Simulation summary

Calculations on an N atom (in a molecule with no bond to the surface; bonded to 2 C) of intact adsorbed 1,2,4-triazole on α-cristobalite SiO2(101) with 2.4 OSiMe3 and 2.4 OH per nm² (coverage 0.61 per nm²) with r2SCAN ΔSCF on r2SCAN+rVV10 geometries (remark: its lab check passed, but had no case like this; one of several forms of this termination) yield a N 1s core-level binding energy (CLBE, from the surface's pre-adsorption vacuum level, aligned to one measured peak) of 404.03 eV.

Calculations on an N atom (in C4H10N; bonded to 2 C, and to Si of the surface) of reacted SiH2(NEt2)2 (split into C4H12NSi (on Si) and C4H10N (on Si)) on bare (100)-oriented silicon surface with asymmetric dimers in a primitive (2×2) pattern (θ = 0.42 nm⁻²) with HSE06 ΔSCF on r2SCAN+rVV10 geometries (remark: its lab check passed, but had no case like this; other products may be lower) yield a N 1s core-level binding energy (CLBE, from the surface's pre-adsorption vacuum level, aligned to one measured peak) of 402.81 eV.

With PBEsol ΔSCF on r2SCAN+rVV10 geometries, we obtain for a surface N atom (bonded to 2 H and Hf, and to N of the adsorbate; 1.1 Å above the adsorbate-free surface's top heavy atom) beside reacted NF3 (split into F2N (on N) and F (on Hf)) on aminated monoclinic HfO2(001), with 3.8 bridging NH2 and 3.8 bridging OH per nm² (coverage 0.95 per nm²) (remark: its lab check passed, but had no case like this; the surface is metastable, as it has a lower form; other products may be lower) a N 1s core-level binding energy (CLBE, from the surface's pre-adsorption vacuum level, aligned to one measured peak) of 406.07 eV.

Calculations on a surface N atom (bonded to H and 3 Ti, and to Zr of the adsorbate; donating an H bond to Cl; 0.1 Å above the adsorbate-free surface's top heavy atom; one of 3 alike) beside intact adsorbed ZrCl4 on TiN(111) slab capped by a complete layer of NH in place of the next N plane (θ = 1.08 nm⁻²) with RPBE ΔSCF on r2SCAN+rVV10 geometries (remark: its lab check passed, but had no case like this; an idealized termination) yield an EB(N 1s) (EF = 0, calibrated to one experimental line) of 396.80 eV and a N 1s binding energy shift relative to the substrate peak of -0.42 eV.

With r2SCAN ΔSCF on r2SCAN+rVV10 geometries, we obtain for a surface N atom (bonded to 4 Ta, and to Al of the adsorbate; 0.2 Å above the adsorbate-free surface's top heavy atom) beside intact adsorbed AlEt3 on uncovered, distorted (100) face of TaN in its cubic phase (θ = 0.65 nm⁻²) (remark: its lab check passed, but had no case like this; the thin slab distorts; the surface is metastable, as it has a lower form; the slab is probably too thin, so it may be 0.4 eV off) an EB(N 1s) (EF = 0, calibrated to one experimental line) of 397.75 eV, a N 1s binding energy shift relative to the substrate peak of -0.68 eV, a N 1s CLS in the initial-state approximation, relative to the substrate peak of -0.86 eV and a final-state component of the N 1s CLS (referenced to the substrate line) of 0.18 eV.